formula & system & method & remark & result \\
\hline
CH adsorbed on Ir(111) precovered with 23.3 B per nm² & 1.03 nm² cell & rev-vdW-DF2 & the surface itself rearranges; the layer rearranges into a lower form than its reference; the search may have missed a lower arrangement of the layer & net adsorbate charge (Bader partitioning of the electron density) -1.77 e; ΔWF on adsorption -0.12 eV; ω_max of the adsorbate (harmonic) 3052 1/cm \\
SiHMe(OEt)2 adsorbed on α-cristobalite SiO2(101) with 4.9 single silanols per nm² & coverage 0.61 per nm², intact & r²SCAN+rVV10 & - & Bader net charge on the adsorbed molecule or its fragments 0.06 e; vacuum energy level shift on adsorption -0.58 eV \\
(3-aminopropyl)triethoxysilane adsorbed on Ru(0001), with a full layer of H in fcc hollows & intact molecule, surface coverage 0.63 nm^-2 & r²SCAN+rVV10 & at best metastable, as a reacted form is lower in r2SCAN+rVV10 & Bader net charge on the adsorbed molecule or its fragments 0.16 e; adsorbate-induced work-function shift, Δφ -0.92 eV \\
N₂ on the bare NiAl(110) surface & intact molecule, surface coverage 1.08 nm^-2 & r²SCAN+rVV10 & - & Bader net charge on the adsorbed molecule or its fragments -0.22 e; adsorbate-induced work-function shift, Δφ -0.05 eV \\
cyclo-C(CH₂CH₃)CH₂CH₂CH₂CH₂ adsorbed on the Ni/Si-terminated NiSi(111) surface & - & rev-vdW-DF2 & - & net adsorbate charge (Bader partitioning of the electron density) -0.58 e; change in work function due to adsorption of one adsorbate per 1.16 nm² -0.50 eV; ω_max of the adsorbate (harmonic) 3013 1/cm \\
SiHCl₂ on the (110) surface of molybdenum & - & rev-vdW-DF2 & some starts fell apart, so it may be short-lived & net adsorbate charge (Bader partitioning of the electron density) -0.62 e; change in work function due to adsorption of one adsorbate per 1.12 nm² 0.23 eV; ω_max of the adsorbate (harmonic) 1444 1/cm \\
CF₃CO on N-precovered Rh(111) (4.0 N/nm²) & cell cross-section 1.01 nm^2 & rev-vdW-DF2 & - & net adsorbate charge (Bader partitioning of the electron density) -0.44 e; ΔWF on adsorption 0.26 eV; ω_max of the adsorbate (harmonic) 1288 1/cm \\
SiMe3(OMe) adsorbed on Si(100)-(2×1), with one H on each dimer atom & intact molecule, surface coverage 0.85 nm^-2 & r²SCAN+rVV10 & - & Bader net charge on the adsorbed molecule or its fragments -0.01 e; vacuum energy level shift on adsorption -0.11 eV \\
CH₃N(CH₂)CHCN(CH₃)CH₃ on the (0001) surface of cobalt & - & rev-vdW-DF2 & - & net adsorbate charge (Bader partitioning of the electron density) -0.75 e; change in work function due to adsorption of one adsorbate per 0.85 nm² -1.73 eV; ω_max of the adsorbate (harmonic) 3027 1/cm \\
PCl3 adsorbed on hydroxylated α-Al2O3(0001), with 15.3 bridging OH per nm² & coverage 0.73 per nm², intact & r²SCAN+rVV10 & at best metastable, as a reacted form is lower in r2SCAN+rVV10 & Bader net charge on the adsorbed molecule or its fragments -0.02 e; vacuum energy level shift on adsorption 0.51 eV \\
C₂H₄ adsorbate on the Al termination of θ-CuAl₂(001) with an existing adlayer of 4.1 C₂H₅ per nm² & cell cross-section 1.46 nm^2 & rev-vdW-DF2 & the surface itself rearranges & net adsorbate charge (Bader partitioning of the electron density) -1.35 e; ΔWF on adsorption 0.00 eV; ω_max of the adsorbate (harmonic) 2941 1/cm \\
adsorbed O₂ on bare Ni(111) & intact molecule, surface coverage 1.20 nm^-2 & r²SCAN+rVV10 & at best metastable, as a reacted form is lower in r2SCAN+rVV10 & Bader net charge on the adsorbed molecule or its fragments -0.97 e; adsorbate-induced work-function shift, Δφ 0.44 eV; adsorbate spin magnetic moment from Hirshfeld partitioning (absolute value) 0.27 μB \\
adsorption system of Mo(C₆H₆)₂ on hydroxylated TiO₂(001) (anatase), 4.7 terminal OH nm^-2 & intact molecule, surface coverage 0.78 nm^-2 & r²SCAN+rVV10 & the gap nearly closes, so it's sensitive to the cell and method; the real surface's reconstruction is left out & Bader net charge on the adsorbed molecule or its fragments 0.58 e; vacuum energy level shift on adsorption -1.90 eV; adsorbate spin magnetic moment from Hirshfeld partitioning (absolute value) 0.56 μB \\
Hf(OMe)4 adsorbed on TiN(111), with a full layer of O in the places of the next N & intact molecule, surface coverage 1.08 nm^-2 & r²SCAN+rVV10 & an idealized termination; at best metastable, as a reacted form is lower in r2SCAN+rVV10; a bond of the surface opens & Bader net charge on the adsorbed molecule or its fragments 0.23 e; adsorbate-induced work-function shift, Δφ -1.51 eV \\